compound & space group & case & method & remark & result \\
\hline
8-formula-unit SrTiO3 perovskite supercell with 4 Nd substituted for Sr and 4 Al for Ti & - & one special quasirandom structure, stress-free, SG Cc, pseudocubic axes a ≤ b ≤ c, single domain, 0 K, clamped & LDA & the same calculation in r2SCAN+rVV10 missed its lab check; omits the quantum motion that keeps real SrTiO3 non-polar & min. principal dielectric constant (static) 33.4; intermediate principal component of the diagonalized static dielectric tensor 36.6; static dielectric constant κ along the highest-permittivity principal axis 47.1 \\
(111) surface of cubic bixbyite Y2O3, initially clean, after substitution of 2 Br for each of 3.1 O atoms per nm² & - & reaction O(surface) + Br2(g) → 2 Br(surface) + 1/2 O2(g), 1.94 nm² supercell & RPBE//r2SCAN+rVV10 & not checked against measurements; a rebuilt layer, which a real surface needn't reach & average reaction energy from zero to this coverage -0.69 eV \\
rearranged form of bare β-Si3N4(0001) & - & one impact of a neutral 35 eV Ar atom, incident along the normal, on a line that passes 1.78 Å from N 0.8 Å below the top and 0.46 Å from Si 1.9 Å below the top, slab at 0 K, depths below the host's highest atom, negative above it & r2SCAN molecular dynamics & one trajectory, not a mean & distance between the projectile and the closest atom at time 1 fs 3.40 Å; distance between the projectile and the closest atom at time 6 fs 2.87 Å; distance between the projectile and the closest atom at time 11 fs 2.41 Å; distance between the projectile and the closest atom at time 16.2 fs 2.10 Å; distance between the projectile and the closest atom at time 21.9 fs 1.56 Å; distance between the projectile and the closest atom at time 24.9 fs 1.49 Å \\
rearranged form of bare monoclinic HfO2(001), then modified (O replaced by 2 F: 2.8 per nm²) & - & recoil ejection of HfF from the surface, kick along the outward normal to the group HfF as a whole with ligands that it shared with its neighbours, which has 4 Hf-O, 1 Hf-F and 1 F-Hf bonds to the surface and whose Hf lies 1.21 Å below the highest atom, 1.06 nm² cell at 0 K, one trajectory after a recoil of 21.16 eV & r2SCAN molecular dynamics & - & potential energy gain after 115.41 fs 12.83 eV; potential energy gain after 140.88 fs 13.47 eV; potential energy gain after 175.97 fs 15.43 eV; potential energy gain after 207.69 fs 14.26 eV; potential energy gain after 242.48 fs 15.37 eV \\
6-atom In cluster on the clean TiSi2 (C54) (001) surface & - & most stable structure located, not reacted with the substrate & r2SCAN+rVV10 & this method missed its lab check; the thin slab distorts; the surface is metastable, as it has a lower form & average binding energy per atom of the supported cluster, free-atom reference (positive = bound) 2.87 eV \\
gaseous CoCp(CO)(thf) & - & name: carbonyl(cyclopentadienyl)(tetrahydrofuran)cobalt & G0W0@ωB97X-D3(BJ)//ωB97X-D3(BJ) & not checked against measurements; a ground state's spin is unsure & electron binding energy of occupied level 13, numbered downward from the highest with degenerate levels taken together 10.7 eV; electron binding energy of occupied level 14, numbered downward from the highest with degenerate levels taken together 12.5 eV; electron binding energy of occupied level 15, numbered downward from the highest with degenerate levels taken together 12.6 eV; electron binding energy of occupied level 16, numbered downward from the highest with degenerate levels taken together 12.7 eV; electron binding energy of occupied level 17, numbered downward from the highest with degenerate levels taken together 13.0 eV; electron binding energy of occupied level 18, numbered downward from the highest with degenerate levels taken together 13.1 eV \\
Zn_4 on bare Si(100)-p(2×2) featuring buckled surface dimers, no passivation & - & unreacted with the surface & PBEsol & the same calculation in r2SCAN+rVV10 missed its lab check & heaped or upright minus flat-lying energy difference 0.47 eV \\
adsorbed SiH3N(CH3)2 on the Si-terminated CoSi2(111) slab with a preadsorbed acac coverage of 3.4 nm⁻² & - & 1.49 nm² cell, acac: acetylacetonate & optB88-vdW//rev-vdW-DF2 & the same calculation in rev-vdW-DF2 missed its lab check on clean surfaces; the surface itself rearranges; the layer rearranges into a lower form than its reference; an adsorbed state may be short-lived; it may split as it lands; the layer has a lower arrangement that the search missed; the clean surface's cell may differ in width; it binds differently on the clean surface & change in adsorption energy relative to the clean surface (positive = weaker binding) 0.58 eV \\
a-InGaZnO4 (cooling rate 3 K/ps) & - & O atom (bonded to 2 Ga and 1 Zn; 3.18 Å from the defect) at an O vacancy with one H 4.4 Å away (charge +1; as H on metal; the missing O was bonded to 2 Ga and 1 Zn; the metals nearest to the vacant site are Ga at 1.8 Å, Ga at 2.0 Å, Zn at 2.7 Å, Zn at 2.9 Å and Zn at 3.2 Å) & HSE06 on r2SCAN geometries & such values missed their lab check; a learned potential made the glass & ¹⁷O quadrupole coupling C_Q (eQV_zz/h) 4.75 MHz \\
WF5(SH)(g) dissociating to WF5(g) and SH(g) & - & - & CCSD(T)//ωB97X-D3(BJ) & not checked against measurements; some of this molecule's thresholds have a large triples correction & bond dissociation energy at 0 K 2.33 eV \\
Pt & Fm-3m & tensile axis ∥ [111], all other σ_ij = 0 & PBEsol & sensitive to the electronic smearing & true stress at 1% elongation 1.95 GPa; true stress at 2.5% elongation 4.80 GPa \\
LiF (100) surface & - & reaction Li(N2H4)* + F* → Li vacancy + LiF(N2H4)(g) at a top Li atom (originally bonded to 5 F), 1.18 nm² supercell & RPBE//r2SCAN+rVV10 & not checked against measurements & etch product desorption energy 2.42 eV \\